DFT results

## PbTe2 (I4/mcm), (100) surface, 10.3 Å film
hybrid DFT (HSE06) results
remark: doubtful
VBM depth below vacuum: 4.9 eV

## tetragonal HgSn$_2$S$_3$ (I4/mmm), (1 0 0) slab, thickness t = 7.9 Å
MVS results
VBM depth below vacuum: 5.2 eV

## rhombohedral InScSe$_2$ (R-3m), (11-20) slab, thickness t = 9.6 Å
TASK results
VBM depth below vacuum: 4.1 eV

## monoclinic Al$_3$Ga$_2$AsSb$_4$ (Cm), (0 1 0) slab, thickness t = 6.4 Å
DFT (LDA) results
VBM depth below vacuum: 5.1 eV

## orthorhombic CdPb$_3$S$_4$ (Imm2), (1 0 0) slab, thickness t = 10.1 Å
optB86b-vdW results
VBM depth below vacuum: 5.1 eV

## monoclinic HgAg$_2$GeSSe$_3$ (Cm), (0 1 0) slab, thickness t = 12.4 Å
hybrid DFT (HSE06) results
VBM depth below vacuum: 6.4 eV

## Mo$_2$WS$_6$, two-dimensional structure
GAM results
VBM depth below vacuum: 5.8 eV

## orthorhombic zinc oxide (Pnma), (1 0 0) slab, thickness t = 8.5 Å
r²SCAN-L results
VBM depth below vacuum: 5.7 eV
experiment: ZnO (P63mc): ionisation energy = 7.82 eV (photoemission threshold)

## Zn$_2$Cd$_3$S$_5$, film with its surfaces parallel to the (100) planes, t$_{film}$ ≈ 8 Å, surface ∥ parent {110}_cubic, outermost S → Se
DFT (PBEsol) results
VBM depth below vacuum: 5.7 eV

## orthorhombic ZnCdO$_2$ (Pna2$_1$), (0 1 0) slab, thickness t = 3.4 Å
r²SCAN+D3(BJ)-ATM results
VBM depth below vacuum: 6.4 eV

## titanium dibromide, two-dimensional structure
hybrid DFT (HSE06) results
VBM depth below vacuum: 4.8 eV

## HgS (Pmmn), (100) surface, 8.4 Å film
sX-LDA results
VBM depth below vacuum: 6.4 eV
experiment: HgS (phase not stated): ionisation energy = 5.9 eV (photoelectric threshold)

## Tl₂Ag₂USe₄ (010) surface (C2/m, #12), 4.2 Å film
hybrid DFT (HSE06) results
VBM depth below vacuum: 6.0 eV

## monoclinic Cd$_2$Sr$_3$P$_4$ (C2/m), (0 1 0) slab, thickness t = 8.6 Å
DFT (r2SCAN) results
VBM depth below vacuum: 3.2 eV

## monoclinic GaIn$_4$PSb$_4$ (Cm), (0 1 0) slab, thickness t = 8.9 Å
HISS results
VBM depth below vacuum: 5.2 eV

## Hf2Zr3Se10 (C2/m), sheet, 2 layers
DFT (LDA) results
VBM depth below vacuum: 5.8 eV

## vacancy-ordered double perovskite cesium hafnium bromide (Fm-3m), (1 1 1) slab, thickness t = 18.7 Å
DFT (LDA) results
VBM depth below vacuum: 6.4 eV

## rhombohedral silver gallium telluride (R3m), (11-20) slab, thickness t = 8.9 Å
DFT (r2SCAN) results
VBM depth below vacuum: 5.2 eV

## Ga2Te5 (Cmc21), sheet, 2 layers
MVS results
remark: doubtful
VBM depth below vacuum: 5.3 eV

## orthorhombic AlIn$_4$PSb$_4$ (Imm2), (1 0 0) slab, thickness t = 4.4 Å
HISS results
remark: doubtful: this k-mesh is coarse for a metal
VBM depth below vacuum: 5.6 eV

## monoclinic Ti$_2$Hf$_3$S$_4$Se$_6$ (Cm), two-dimensional structure, number of layers: 1
rVV10 results
VBM depth below vacuum: 5.6 eV

## orthorhombic LaCN$_2$F (Cmcm), (1 0 0) slab, thickness t = 3.8 Å
r²SCAN+SOC results
VBM depth below vacuum: 6.5 eV

## orthorhombic PdK$_2$S$_2$ (Immm), (1 0 0) slab, thickness t = 7.2 Å
optB88-vdW results
VBM depth below vacuum: 3.2 eV

## orthorhombic SnCdTlKTe$_4$ (I222), (0 1 0) slab, thickness t = 4.2 Å
DFT (PBEsol) results
VBM depth below vacuum: 5.3 eV